Calculated properties

## Zr2SnPtS8 (C2/m), +2.4% biaxial strain in the (100) plane, other dimensions held
PET-OMAD-S (machine-learned potential) results
energy relative to the unstrained structure: 7.140 meV per atom
⟨σ_∥⟩ (tension positive): 2.104 GPa

## RbCuTiN2 (No. 115)
PET-OMAD-S (machine-learned potential) results
volume: 16.3 A^3/atom

## CaCuF3 (P2/m)
DFT (PBE) results
volume: 18.1 A^3/atom

## Cr2Tl (No. 139), +3% (001) biaxial strain
PET-MAD-S 1.6 (machine-learned potential) results
remark: without LO-TO splitting
highest optical phonon frequency at Γ: 280 cm^-1

## WRh (No. 123)
r2SCAN meta-GGA results
remark: without LO-TO splitting
highest optical phonon frequency at Γ: 181 cm^-1

## MgZn2HgSe4 (No. 25), under biaxial strain of +1% in the (001) plane, other dimensions fixed
DFT (PBE) results
softest optical mode frequency at q = 0 (negative if unstable): 27.79 cm^-1

## W3MoSe8 (No. 44), uniaxial strain ∥ [001]: +3%
r2SCAN meta-GGA results
m_e*: 0.66 m₀

## TaNbCSi (No. 160)
DFT (PBEsol) results
formation energy from the elements: -0.47 eV atom⁻¹

## FePdPtNi (Pmmm)
DFT (PBE) results
electronic density of states near the Fermi level (within about 0.2 eV): 0.876 states/eV per atom
avg. Fermi velocity v_F: 3.114 10⁵ m/s
spin polarization near E_F: -55.75 %
highest spin magnetic moment among all atomic sites: 3.134 μ_B

## Ta3Ti (No. 65)
DFT (PBEsol) results
electronic density of states near the Fermi level (within about 0.2 eV): 1.669 states/eV per atom
avg. Fermi velocity v_F: 3.326 10⁵ m/s

## FeCo5 (No. 164)
DFT (PBEsol) results
electronic density of states near the Fermi level (within about 0.2 eV): 1.106 states/eV per atom
spin polarization near E_F: -66.58 %
highest spin magnetic moment among all atomic sites: 2.380 μ_B

## Ba2BiTaO6 (No. 123), pressure: 12 GPa
DFT (PBE) results
electronic density of states near the Fermi level (within about 0.2 eV): 0.106 states/eV per atom